gaseous TeI4⁻ (doublet, anion of: tellurium tetraiodide) was studied in ωB97X-D3(BJ), where its Hirshfeld charge on the Te atom equals 0.23 e, its least positive Hirshfeld charge on one I atom equals -0.32 e, its most positive Hirshfeld charge on one I atom equals -0.30 e, its Hirshfeld spin population on the Te atom equals 0.43, its lowest Hirshfeld spin population on one I atom equals 0.13 and its highest Hirshfeld spin population on one I atom equals 0.16.
gaseous TeO(OH)2⁻ (doublet, anion of: dihydroxooxotellurium) was studied in ωB97X-D3(BJ), where its Hirshfeld charge on the Te atom equals 0.30 e, its Hirshfeld charge on the lone O on the central Te equals -0.53 e, its Hirshfeld charge on each hydroxo ligand equals -0.39 e, its Hirshfeld spin population on the Te atom equals 0.64, its Hirshfeld spin population on the lone O on the central Te equals 0.24 and its Hirshfeld spin population on each hydroxo ligand equals 0.06.
Within ωB97X-D3(BJ), gaseous TeO2 (name: tellurium dioxide) is found to have a Hirshfeld charge on the Te atom of 0.75 e and a Hirshfeld charge on each O atom of -0.38 e.
Within ωB97X-D3(BJ), gaseous Te(OH)2⁻ (doublet, anion of: dihydroxotellurium) is found to have a Hirshfeld charge on the Te atom of -0.20 e, a Hirshfeld charge on each hydroxo ligand of -0.40 e, a Hirshfeld spin population on the Te atom of 0.77 and a Hirshfeld spin population on each hydroxo ligand of 0.12.
gaseous TeF2 (name: tellurium difluoride) was studied in ωB97X-D3(BJ), where its Hirshfeld charge on the Te atom equals 0.42 e and its Hirshfeld charge on each F atom equals -0.21 e.
Within ωB97X-D3(BJ), gaseous TeHI⁺ (doublet, cation of: hydridoiodotellurium) is found to have a Hirshfeld charge on the Te atom of 0.61 e, a Hirshfeld charge on the H atom of 0.08 e, a Hirshfeld charge on the I atom of 0.32 e, a Hirshfeld spin population on the Te atom of 0.71, a Hirshfeld spin population on the H atom of 0.01 and a Hirshfeld spin population on the I atom of 0.28.
Within ωB97X-D3(BJ), gaseous TeEtF (name: ethylfluorotellurium) is found to have a Hirshfeld charge on the Te atom of 0.24 e, a Hirshfeld charge on the ethyl ligand of -0.01 e and a Hirshfeld charge on the F atom of -0.23 e.
Within ωB97X-D3(BJ), gaseous TeBr3⁺ (singlet, cation of: tellurium tribromide) is found to have a Hirshfeld charge on the Te atom of 0.67 e and a Hirshfeld charge on each Br atom of 0.11 e.
Within ωB97X-D3(BJ), gaseous TeOBr⁺ (singlet, cation of: bromooxotellurium) is found to have a Hirshfeld charge on the Te atom of 1.00 e, a Hirshfeld charge on the O atom of -0.19 e and a Hirshfeld charge on the Br atom of 0.19 e.
gaseous Te(iPr)2⁻ (doublet, in loosely held pieces, anion of: diisopropyltellurium) was studied in ωB97X-D3(BJ) (remark: the ion is at best metastable), where its Hirshfeld charge on the Te atom equals -0.58 e and its Hirshfeld spin population on the Te atom equals 0.02.
Within ωB97X-D3(BJ), gaseous TeH(SiMe3)⁻ (doublet, anion of: hydrido(trimethylsilyl)tellurium) (remark: the ion is at best metastable) is found to have a Hirshfeld charge on the Te atom of -0.51 e, a Hirshfeld charge on the lone H on the central Te of -0.18 e, a Hirshfeld charge on the trimethylsilyl ligand of -0.31 e, a Hirshfeld spin population on the Te atom of 0.41, a Hirshfeld spin population on the lone H on the central Te of 0.49 and a Hirshfeld spin population on the trimethylsilyl ligand of 0.10.
gaseous Te(OMe)2 (name: dimethoxotellurium) was studied in ωB97X-D3(BJ), where its Hirshfeld charge on the Te atom equals 0.34 e and its Hirshfeld charge on each methoxo ligand equals -0.17 e.